First-principles data

Task: estimate the HSE06 result for an O vacancy with 2 N in place of 2 O beside it near the interface of amorphous HfO2 on amorphous SiO2 (1.2 Å into the amorphous HfO2 from interface 1) (remark: one site in one model; involves a charge at which two N have bonded as N2 or its anion; the defect moves or rebonds away from this site; a nearby site is lower; a lower state of another sort isn't counted; an unsure charge correction; this method missed its lab check).
Answer: ε(+5/0) − E_VBM, a-HfO2 2.48 eV

Q: What does LAK on r2SCAN geometries give for an H atom (of a hydroxyl; nearest O at 1.000 and 1.66 Å; its O has Ga at 1.90 Å (which has 4 O), Ga at 1.93 Å (4 O)) at interstitial H (charge +1; as a hydroxyl; nearest metals Ga at 2.4 Å, Zn at 2.5 Å, Ga at 2.5 Å, Ga at 2.6 Å and Zn at 3.3 Å) in amorphous gallium-zinc oxide (2:1 Ga:Zn) (remark: such values missed their lab check, which had only other elements; a learned potential made the glass)?
A: The C_Q (e²qQ/h) of ²H is 0.191 MHz and the ηQ is 0.11.

Task: estimate the rev-vdW-DF2 result for Hf(N(CH3)2)(NH2)Cp adsorbed on Hf/N-terminated HfN(100).
Answer: maximum C–C bond distance in the adsorbate 1.43 Å

Task: estimate the PBEsol result for perovskite SrTiO3:Ca,Zr (4 Ca_Sr + 4 Zr_Ti per 8 f.u.) (one special quasirandom structure, stress-free, space group P1, pseudo-cubic axes ordered a ≤ b ≤ c) (remark: not checked against measurements; the perovskite cell's tilts and polarity may come from its cation order; omits the quantum motion that keeps real SrTiO3 non-polar; includes local shifts around the defects).
Answer: mean Ti polar displacement along the a axis 0.023 Å, mean Ti polar displacement ⟨ub⟩ 0.048 Å and average polar displacement of Ti along c 0.039 Å